When the gas-phase dissociation SnCl3(OSiMe3) → SnCl3 + OSiMe3 is calculated with PBE0-D3(BJ)//ωB97X-D3(BJ) (remark: not checked against measurements), the ΔE_diss(0 K) is 3.70 eV. We ran RPBE on r2SCAN geometries on Cu migration by the vacancy mechanism in TiN in Fm-3m (on Ti's site, paired with a vacancy of Ti, rich limits set by the pure elements or spontaneous vacancies, ignoring other compounds) (remark: the same calculation in r2SCAN missed its lab check; diffusion in real samples may be far faster) and found that its activation energy of diffusion with equilibrium vacancies, Ti-rich is 4.41 eV and its activation energy of diffusion with equilibrium vacancies, N-rich is 2.65 eV. When the gas-phase dissociative electron attachment e⁻ + IrCp(CO) → IrCp⁻ + CO is calculated with ωB97M-V//ωB97X-D3(BJ) (remark: not checked against measurements; a ground state's spin is unsure), the thermodynamic threshold (T = 0 K) is 1.67 eV. When the reaction SiClCH2CHCH2* → SiCH2CHCH2* + Cl* on Si-terminated MnP-type RhSi(011) (axes b < a < c) is calculated with rev-vdW-DF2 (remark: this method missed its lab check), the transition-state energy relative to the adsorbed reactant is 0.29 eV. We ran CCSD(T)//ωB97X-D3(BJ) on the gas-phase dissociative electron attachment e⁻ + CF4 → CF3⁻ + F (remark: not checked against measurements) and found that its thermodynamic threshold (T = 0 K) is 3.80 eV. We ran r2SCAN+rVV10 + harmonic transition-state theory on rescaled rev-vdW-DF2 geometries and vibrations on N diffusion toward the bulk at the Si-terminated NiSi₂(111) surface (2.0 N atoms/nm², from its most stable site up to 2.58 Å deep to that 2.58 to 5.16 Å deep) (remark: not checked against measurements; a whole plane shifted sideways, so it may depend on the slab's size) and found that its decimal logarithm of the rate constant k in reciprocal seconds at 200 °C is 5.2, its decimal logarithm of the rate constant k in reciprocal seconds at 300 °C is 6.6 and its decimal logarithm of the rate constant k in reciprocal seconds at 400 °C is 7.6. We ran r2SCAN+rVV10 on monoclinic Hf₀.₅Zr₀.₅O₂, space group P21/c, doped with strontium (3.12% of cation sites) and containing 1.56% compensating oxygen vacancies (clamped to the polar phase's (001) plane at +3% biaxial strain, in its own lowest orientation, one quasi-random Zr16Hf15SrO63 cell) and found that its density ρ is 7.651 g/cm³ and its effective infrared-active mode frequency is 332 cm⁻¹. When a vacancy on the O sublattice at the 180° ferroelectric domain wall on (010) in polar orthorhombic (Pca2₁) HfO₂ (with the tetragonal pattern reversed and the polar layers in register, which is locally Pbca, charge 0, defect at (0.25, 0.75, 0.25) of the non-polar parent's cell, 3-fold O site, one defect per 106 Å² of wall) is calculated with r2SCAN on r2SCAN+rVV10 geometries (remark: not checked against measurements), the defect-to-DW binding energy (positive means attraction) is 0.011 eV and the absolute energy difference between the two domains is 0.002 eV. When a C atom (in C8H18MoN2; bonded to 3 H and C; one of 6 alike) of the adsorbed product of the step O-Mo(NtBu)2(NMe2)* + H → O-Mo(NtBu)2* + HNMe2 (earlier: Mo(NtBu)2(NMe2)2 binds at O-H and loses NMe2 as HNMe2) on (101) surface of α-cristobalite SiO₂ with a single-silanol density of 4.9 nm⁻² (coverage 0.61 per nm²) is calculated with r2SCAN ΔSCF on r2SCAN+rVV10 geometries (remark: not checked against measurements; the product may have lower forms), the core-level C 1s binding-energy shift (relative to C bonded to 3 H and C in gaseous Mo(NtBu)2(NMe2)2) is 0.16 eV, the initial-state part of the C 1s shift (relative to C bonded to 3 H and C in gaseous Mo(NtBu)2(NMe2)2) is 0.51 eV and the final-state (screening) part of the C 1s shift (relative to C bonded to 3 H and C in gaseous Mo(NtBu)2(NMe2)2) is -0.35 eV. When an O atom (bonded to 2 Ga and 1 Zn; 3.84 Å from the defect) at interstitial H (charge +1; as a hydroxyl; nearest metals Ga at 2.5 Å, Zn at 2.7 Å, In at 2.9 Å, Ga at 3.0 Å and In at 3.0 Å) in low-density amorphous InGaZnO₄ (5.24 g/cm³) is calculated with HSE06 on r2SCAN geometries (remark: such values missed their lab check; a learned potential made the glass), the nuclear quadrupole coupling constant C_Q of ¹⁷O is 6.02 MHz. We ran HSE06 on r2SCAN geometries on InAs (F-43m) at a substitutional Te doping level of 5.6×10²⁰ cm⁻³ (As-site dopant fraction x = 3.12%) (periodic array of neutral dopants, at the undoped r2SCAN+rVV10 lattice, no spin-orbit coupling) (remark: not checked against measurements) and found that its scattering potential of the dopant for conduction electrons (product of cell volume and r.m.s. matrix element, wave vector change 0.90 Å⁻¹, 1.27 eV from the band edge) is 48 eV Å³. When the gas-phase formation of NbHF₄ and SiHCl₂F from NbF₅ and SiH₂Cl₂ via ligand exchange is calculated with ωB97M-V//ωB97X-D3(BJ) (remark: not checked against measurements), the enthalpy of reaction at 298 K is 13.6 kJ mol⁻¹, the Gibbs free energy of reaction at 100 °C and 1 bar is 8.2 kJ mol⁻¹, the Gibbs free energy of reaction at 200 °C and 1 bar is 6.5 kJ mol⁻¹, the Gibbs free energy of reaction at 300 °C and 1 bar is 4.8 kJ mol⁻¹ and the Gibbs free energy of reaction at 400 °C and 1 bar is 3.1 kJ mol⁻¹. We ran PBE0-D3(BJ)/SMD//B3LYP-D4 on hydrolysis of the Ga–N bond in the GaN cluster model GaCl₂(H₂O)-NH₂ by H2O in aqueous solution (3 further explicit waters, in pure water, hydrolysis) (remark: this method missed its lab check; the change with temperature is unreliable; the metal has fewer neighbors than in many solids, so may react far more easily than its film; the metal may hold too few waters; ωB97M-V's barriers on metals are below measured ones) and found that its lg(k/s⁻¹) per bond from Eyring theory in pure H2O at 80 °C is 4.2 and its lg(k/s⁻¹) per bond from Eyring theory in pure H2O at 160 °C is 4.5. We ran r2SCAN on r2SCAN+rVV10 geometries on an O atom (in OH; bonded to H, and to Si of the surface; accepting an H bond from O) of reacted H2O2 (split into 2 × OH (on Si)) on F-terminated Si(100)-(2×1) (one F per dimer atom) (coverage 0.85 per nm²) (remark: other products may be lower) and found that its ground-state Bader charge of O is -1.45 e, its Bader charge of O with the core hole (hole charge included) is -0.90 e and its number of electrons gained by the adsorbate on core-hole formation from Bader analysis, which overestimates the charge transfer is 0.22. When an AbC BaC-stacked antiparallel heterobilayer of PtSe₂ on SnS₂ (sites lettered from the bottom, anions in capitals, strained to a common lattice) is calculated with HSE06 on r2SCAN+rVV10 geometries (remark: not checked against measurements), the valence band maximum at the Γ point with respect to the top-surface vacuum level is -6.064 eV, the share of the VBM partial charge density in layer 1 from the bottom is 0.00 %, the share of the VBM partial charge density in layer 2 from the bottom is 100 %, the M-point conduction-band minimum (CBM) measured from the upper-surface vacuum level is -5.120 eV, the proportion of the conduction-band-edge state localised in layer 1 from the bottom is 98 % and the proportion of the conduction-band-edge state localised in layer 2 from the bottom is 2 %. We ran DD-PBE0 on r2SCAN geometries on iridium interstitial in amorphous SiO₂ (charge 0, mean over cells' lowest sites) (remark: not checked against measurements; a learned potential made the glass) and found that its incorporation energy relative to an isolated Ir atom is -1.43 eV. We ran rev-vdW-DF2 on adsorbed CH₃NHCH on Rh(111) and found that its total net Bader charge summed over the adsorbate atoms is -0.08 e, its Δφ on adsorption at 1.01 nm² per adsorbate is -0.95 eV and its highest unscaled harmonic adsorbate frequency ω_max is 3303 cm⁻¹. When a single Mo adatom on bare AlN(10-10) (unreacted with the surface) is calculated with HSE06+D3(BJ)//r2SCAN+rVV10 (remark: the same calculation in r2SCAN+rVV10 missed its lab check), the atomic binding energy to the surface, referenced to the atom in vacuum (positive if bound) is 2.35 eV. We ran r2SCAN+rVV10//rev-vdW-DF2 on AlBr3 in P21/c (remark: not checked against measurements) and found that its formation energy (from solid Al and Br₂ gas) is -1.45 eV per atom. When a surface In atom (bonded to 6 O; 1.1 Å below the surface's top heavy atom; one of 3 alike) of clean bixbyite In₂O₃(111) surface is calculated with r2SCAN ΔSCF on r2SCAN+rVV10 geometries, the E_B(In 3d5/2) − E_B(substrate In 3d5/2) is -0.18 eV, the In 3d5/2 XPS shift due to initial-state effects, measured from the substrate's own peak is -0.30 eV and the In 3d5/2 final-state shift vs. the substrate line is 0.12 eV. When the reaction imidazole → N2C3H3* + H* (by N-H scission) on pristine W(110) (1.13 nm² cell, gas at 10 Pa) is calculated with transition-state theory on r2SCAN+rVV10 (remark: this method missed its lab check on sticking probabilities; with estimated vibrations), the activation energy for reaction out of the adsorbed state from the Arrhenius equation at 250 °C is 0.91 eV, the log10(A / s⁻¹) for the reaction from the adsorbed state at 250 °C is 13.7, the log10 of the rate constant from the adsorbed state in s⁻¹ at 250 °C is 5.0, the log10 of the rate constant of the reverse reaction in s⁻¹ at 250 °C is 0.2 and the log10 of the reaction probability at 250 °C is 0.0. When the point defect Ti(Cd) in cadmoselite (CdSe) is calculated with HSE, the nearest-neighbour distance d_NN of Ti (neighbour: Se), charge +2 is 2.41 Å, the Ti dopant offset from the lattice site at q = +2 is 0.01 Å, the nearest-neighbour distance d_NN of Ti (neighbour: Se), charge +1 is 2.51 Å, the Ti dopant offset from the lattice site at q = +1 is 0.01 Å, the nearest-neighbour distance d_NN of Ti (neighbour: Se), charge 0 is 2.60 Å and the Ti dopant offset from the lattice site at q = 0 is 0.02 Å. We ran r2SCAN on r2SCAN+rVV10 geometries on one He atom in Al₂O₃ in non-crystalline form (at one cell's lowest site, centred 2.5 Å from the nearest atom of the undisturbed glass, closest contact He to O 2.53 Å) (remark: not checked against measurements; a learned potential made the glass) and found that its incorporation energy E_inc (free-gas reference, negative means bound) is 0.21 eV. We ran r2SCAN+rVV10 on isolated Zr atom on free-standing monolayer h-BN with a tetravacancy (one N and its 3 neighbours removed) whose 6 rim sites are occupied by O (where it lands) and found that its Bader effective charge of Zr, positive for electron loss is 0.73 e, its atomic moment of zirconium by Hirshfeld analysis is 2.21 Bohr magnetons, its spin moment of the whole cell (N↑ − N↓) is 2 Bohr magnetons, its shortest Zr–O interatomic distance is 2.53 Å and its shortest Zr–B interatomic distance is 2.96 Å.